amorphous InGaZnO4 with a low mass density of 5.24 g cm⁻³, Ga atom (bonded to 4 O; 3.84 Å from the defect) at an O vacancy holding one H (charge -1; as H on metal; the missing O was bonded to 2 In and 1 Ga; nearest metals Ga at 1.8 Å, In at 2.2 Å, In at 2.5 Å, Ga at 3.2 Å and In at 3.5 Å) by HSE06 on r2SCAN geometries (remark: such values missed their lab check; a learned potential made the glass; metals trap two of the electrons, and in HSE06 such forms are almost never as stable as charge +1; includes a lasting rearrangement of the glass) → C_Q(⁷¹Ga) -27.0 MHz
amorphous In-Ga-Zn oxide (In:Ga:Zn = 3:1:1), Ga atom (bonded to 4 O at 1.80 to 1.90 Å), defect-free, quenched sample 3 by HSE06 on r2SCAN geometries (remark: such values missed their lab check; a learned potential made the glass) → C_Q(⁷¹Ga) -16.3 MHz
amorphous Ga2O3, Ga atom (bonded to 5 O; 3.98 Å from the defect) at interstitial H (charge -1; as a hydroxyl; nearest metals Ga at 2.4 Å, Ga at 2.7 Å, Ga at 2.8 Å, Ga at 2.9 Å and Ga at 3.1 Å) by r2SCAN (remark: such values missed their lab check; a learned potential made the glass; metals trap two of the electrons, and in HSE06 such forms are almost never as stable as charge +1) → C_Q(⁷¹Ga) 24.3 MHz, EFG tensor asymmetry 0.68
amorphous In-Ga-O with In:Ga = 1:5, Ga atom (bonded to 4 O; to 5 O without the defect; 2.13 Å from the defect) at an O vacancy (charge 0; the missing O was bonded to 3 Ga; nearest metals Ga at 1.5 Å, Ga at 1.8 Å, Ga at 2.1 Å, Ga at 3.2 Å and Ga at 3.5 Å) by LAK on r2SCAN geometries (remark: such values missed their lab check; a learned potential made the glass) → C_Q(⁷¹Ga) -20.1 MHz
amorphous In-Ga-O with In:Ga = 1:1, Ga atom (bonded to 6 O at 1.88 to 2.17 Å), quenched sample no. 3, free of defects by r2SCAN with semicore states (remark: such values missed their lab check; a learned potential made the glass) → C_Q(⁷¹Ga) 25.2 MHz
amorphous In-Ga-Zn oxide (In:Ga:Zn = 1:3:2), Ga atom (bonded to 4 O; 3.58 Å from the defect) at an O vacancy holding two H (charge +2; as one H on metal and a hydroxyl; the missing O was bonded to 2 Ga and 1 Zn; nearest metals Ga at 1.7 Å, Zn at 1.9 Å, Ga at 2.5 Å, Ga at 3.1 Å and In at 3.5 Å) by LAK on r2SCAN geometries (remark: such values missed their lab check; a learned potential made the glass) → C_Q(⁷¹Ga) 17.1 MHz
amorphous Ga-Zn-O with Ga:Zn = 5:1, Ga atom (bonded to 4 O; 3.52 Å from the defect) at an O vacancy holding one H (charge +1; as H on metal; the missing O was bonded to 3 Ga; nearest metals Ga at 1.7 Å, Ga at 1.8 Å, Ga at 2.2 Å, Ga at 3.5 Å and Ga at 3.5 Å) by r2SCAN (remark: such values missed their lab check; a learned potential made the glass) → C_Q(⁷¹Ga) -24.6 MHz, EFG tensor asymmetry 0.52
amorphous phase of In-Ga-Zn-O with 1:4:1 cation stoichiometry, Ga atom (bonded to 6 O at 1.92 to 2.05 Å), quenched sample no. 2, free of defects by r2SCAN with semicore states (remark: such values missed their lab check; a learned potential made the glass) → C_Q(⁷¹Ga) 10.6 MHz
amorphous Ga-Zn-O with Ga:Zn = 2:1, Ga atom (bonded to 4 O; 3.34 Å from the defect) at an O vacancy (charge +2; the missing O was bonded to 3 Ga; nearest metals Ga at 2.4 Å, Ga at 2.5 Å, Ga at 2.6 Å, Ga at 2.8 Å and Zn at 3.0 Å) by HSE06 on r2SCAN geometries (remark: such values missed their lab check; a learned potential made the glass; includes a lasting rearrangement of the glass) → C_Q(⁷¹Ga) 18.4 MHz
amorphous In-Ga-Zn oxide (In:Ga:Zn = 1:1:2), Ga atom (bonded to 4 O at 1.81 to 1.89 Å), defect-free, quenched sample 4 by r2SCAN with semicore states (remark: such values missed their lab check; a learned potential made the glass) → C_Q(⁷¹Ga) 22.2 MHz